Simulation summary

formula  symmetry  functional  remark  result
ScAl7O12  No. 148  r²SCAN  -  energy given off on taking up solid Ni 0.00 eV per Ni atom; mass that the first step takes up as Ni 0.0 %
TiWC2  No. 194  r²SCAN  -  energy given off on taking up solid Ni 0.00 eV per Ni atom; mass that the first step takes up as Ni 0.0 %
WC-type NbN  P-6m2  r²SCAN  -  energy given off on taking up solid Ni 0.00 eV per Ni atom; mass that the first step takes up as Ni 0.0 %
W6RuC7  P-6  r²SCAN  the crystal is unstable  energy given off on taking up solid Ni 0.03 eV per Ni atom
Al5TiO9  No. 2  r²SCAN  the crystal is unstable  energy given off on taking up solid Ni 0.50 eV per Ni atom